First-principles data

near-interface regular Al–O bond, a-Al2O3 on a-In3GaZn2O8, 2.8 Å into the amorphous Al2O3 from interface 2, total charge 0, reaction: Al-O + H2 → Al-H + H-O / DFT-HSE06 (remark: one path at one site in one model; not checked against measurements) / Ea,fwd: 0.56 eV
regular Si-O bond near the interface of nitrided SiO2 on 4H-SiC(11-20), 0.7 Å into the amorphous SiO2 from interface 1, total charge 0, reaction: Si-O + H2 → Si-H + H-O / DFT-r2SCAN (remark: one path at one site in one model; not checked against measurements) / Ea,fwd: 2.46 eV / backward barrier: 0.56 eV / reaction energy: 1.89 eV
near-interface N dangling bond with mixed back bonds (two Ga, one Al) for Si3N4 on polar-oriented Al0.25Ga0.75N, 1.0 Å into the Al0.25Ga0.75N from interface 2, the N face, (000-1), of Al0.25Ga0.75N against Si3N4, total charge 0, reaction: N• + H2 → N-H + H / RPBE (remark: one path at one site in one model; the bonds that change differ from those named; the released atom ends up bonded, not free; an end point may not be fully relaxed; more than one step, with one saddle converged; the path dips below its start; not checked against measurements) / Ea,fwd: 0.51 eV
Si DB with Si_2O backbonding near the interface of HfO2/SiO2/Si(001), 0.5 Å into the Si from interface 4, the lower (001) face of Si against SiO2, total charge 0, reaction: Si-H → bare Si + H in a nearby bond / DFT-r2SCAN (remark: one path at one site in one model; the bonds that change differ from those named; the same calculation in HSE06 missed its lab check) / Ea,fwd: 2.77 eV / backward barrier: 0.98 eV / reaction energy: 1.80 eV
a Si dangling bond (backed by two Si and one O) near the interface of Al2O3 on Si(001), 0.6 Å into the Si from interface 1, the upper (001) face of Si against Al2O3, total charge +1, reaction: Si-H + H in a bond of the channel → bare Si + H2 / DFT-r2SCAN (remark: one path at one site in one model; an end point may not be fully relaxed; more than one step, with one saddle converged; the same calculation in HSE06 missed its lab check) / Ea,fwd: 0.87 eV
an As dangling bond (backed by two Ga and one Al) near the interface of Al2O3 on As-terminated GaAs(001), 1.0 Å into the GaAs from interface 2, the lower As-terminated (001) face of GaAs against Al2O3, total charge 0, reaction: As• + H2O → As-OH + H / DFT-r2SCAN (remark: one path at one site in one model; the released atom ends up bonded, not free; an end point may not be fully relaxed; more than one step, with one saddle converged; the path dips below its start; the reactants have a lower arrangement; not checked against measurements) / Ea,fwd: 1.08 eV
a regular Hf-O bond near the interface of amorphous HfO2 on amorphous InGaZnO4, 1.5 Å into the amorphous HfO2 from interface 2, total charge 0, reaction: Hf-O + H2 → Hf-H + H-O / DFT-HSE06 (remark: one path at one site in one model; an end point may not be fully relaxed; not checked against measurements) / Ea,fwd: 0.71 eV / backward barrier: 0.39 eV / reaction energy: 0.32 eV
near-interface regular Hf–O bond, a-HfO2 on a-InGa3Zn2O8, 3.0 Å into the amorphous HfO2 from interface 1, total charge 0, reaction: Hf-O + H2O → Hf-OH + H-O / DFT-HSE06 (remark: one path at one site in one model; a route with other bond changes is lower; an end point may not be fully relaxed; may include a change elsewhere in the stack; the path dips below its start; the reactants have a lower arrangement; not checked against measurements) / Ea,fwd: 1.01 eV